Simulation summary

C2H2 adsorbed on bare CoSi2(111), ending in a Si-Co-Si trilayer, coverage 0.91 per nm², intact / RPBE / shortest adsorbate–surface C–Si distance 1.89 Å
adsorbed CH₃C on Sc–Si-terminated ScSi(010) (lattice constants ordered c < a < b) / rev-vdW-DF2 / shortest C-Si distance (adsorbate C, surface Si) 2.01 Å / shortest C-Sc distance (adsorbate C, surface Sc) 2.22 Å / shortest H-Sc distance (adsorbate H, surface Sc) 2.21 Å / C-C bond length of the adsorbed species 1.51 Å / longest C–H bond in the adsorbed species 1.15 Å
CH₃CH(CH₃)NC(CH₃)NC(CH)CH₃ on Co/Si-terminated CoSi(100) / rev-vdW-DF2 / shortest C-Si distance (adsorbate C, surface Si) 1.87 Å / shortest C-Co distance (adsorbate C, surface Co) 2.02 Å / shortest N-Si distance (adsorbate N, surface Si) 1.96 Å / shortest N-Co distance (adsorbate N, surface Co) 1.97 Å / longest intra-adsorbate C-C bond length 1.53 Å / longest C–N bond in the adsorbed species 1.52 Å
cyclo[CH₂CH₂CH₂CH₂CH₂CH] adsorbed on MoSi₂(112), tetragonal polymorph, Si-terminated / rev-vdW-DF2 / shortest C-Si distance (adsorbate C, surface Si) 1.94 Å / longest intra-adsorbate C-C bond length 1.54 Å
C₂H₅ on (010)-oriented NiSi with a mixed Ni/Si terminating layer (crystal axes chosen so that b < a < c) / rev-vdW-DF2 / shortest C-Si distance (adsorbate C, surface Si) 1.91 Å / internal C-H bond length of the adsorbate 1.10 Å / C-C bond length of the adsorbed species 1.53 Å
CF₂ on clean Si(100)-p(2×2) with buckled dimers, non-dissociative adsorption, θ = 0.85 nm⁻² / r²SCAN+rVV10 / shortest adsorbate–surface C–Si distance 1.95 Å / largest-magnitude change in C-F bond length on adsorption (signed) 0.052 Å
star-C4 adsorbed on Si-terminated IrSi(011) (axes b < a < c), star-C4: three bare carbon atoms around a fourth / rev-vdW-DF2 / shortest C-Si distance (adsorbate C, surface Si) 1.86 Å / shortest C-Ir distance (adsorbate C, surface Ir) 1.97 Å / longest intra-adsorbate C-C bond length 1.48 Å
CH₂CHCHN(CH₂)CH₂(ads) on NiSi₂(111) with Si termination / rev-vdW-DF2 / shortest C-Si distance (adsorbate C, surface Si) 1.95 Å / longest intra-adsorbate C-C bond length 1.48 Å / longest C–N bond in the adsorbed species 1.45 Å
C₂H₅ on the Si-terminated C49-TiSi₂(021) surface (a < c < b) / rev-vdW-DF2 / shortest C-Si distance (adsorbate C, surface Si) 1.92 Å / shortest H-Ti distance (adsorbate H, surface Ti) 2.13 Å / longest C–H bond in the adsorbed species 1.13 Å / C-C bond length of the adsorbed species 1.53 Å
SiC(ads) on NbSi₂(101̄2) with Si termination / rev-vdW-DF2 / shortest C-Si distance (adsorbate C, surface Si) 1.87 Å / shortest C-Nb distance (adsorbate C, surface Nb) 2.30 Å / shortest bond between an Si atom of the adsorbate and an Si atom of the surface 2.44 Å / shortest Si-Nb distance (adsorbate Si, surface Nb) 2.61 Å / internal C-Si bond length of the adsorbate 1.86 Å
HCN on Si/Ti-terminated Ti₅Si₃(0001) / rev-vdW-DF2 (remark: the program warned about an electronic state) / shortest C-Si distance (adsorbate C, surface Si) 1.98 Å / shortest C-Ti distance (adsorbate C, surface Ti) 2.21 Å / shortest N-Ti distance (adsorbate N, surface Ti) 1.91 Å / internal C-H bond length of the adsorbate 1.10 Å / internal C-N bond length of the adsorbate 1.38 Å
surface-bound CH₂C on PtSi (011) in the b < a < c axis setting, Si-terminated / rev-vdW-DF2 (remark: the surface itself rearranges) / shortest C-Si distance (adsorbate C, surface Si) 1.91 Å / C-C bond length of the adsorbed species 1.34 Å / internal C-H bond length of the adsorbate 1.09 Å
CHNH adsorbed on Si-terminated HfSi(210) (axes b < c < a) / rev-vdW-DF2 / shortest C-Si distance (adsorbate C, surface Si) 1.85 Å / shortest C-Hf distance (adsorbate C, surface Hf) 2.35 Å / shortest N-Hf distance (adsorbate N, surface Hf) 2.19 Å / internal C-H bond length of the adsorbate 1.10 Å / internal C-N bond length of the adsorbate 1.39 Å / internal N-H bond length of the adsorbate 1.03 Å
adsorbed CH₃CH₂CHC on the Ru/Si-terminated (110) surface of CsCl-type RuSi / rev-vdW-DF2 / shortest C-Si distance (adsorbate C, surface Si) 1.84 Å / shortest C-Ru distance (adsorbate C, surface Ru) 2.08 Å / longest intra-adsorbate C-C bond length 1.53 Å
CH₃CHCH₂(ads) on TaSi₂(101̄2) with Si termination / rev-vdW-DF2 / shortest C-Si distance (adsorbate C, surface Si) 1.95 Å / shortest H-Ta distance (adsorbate H, surface Ta) 2.20 Å / longest C–H bond in the adsorbed species 1.15 Å / longest intra-adsorbate C-C bond length 1.54 Å